At the r2SCAN level, the (113) surface plane of monoclinic Fe3Pd8 (C2/m) shows a work function of 4.8 eV.
At the r2SCAN level, the (103) surface plane of orthorhombic Sn2Te3 (Pnma) shows a work function of 5.0 eV.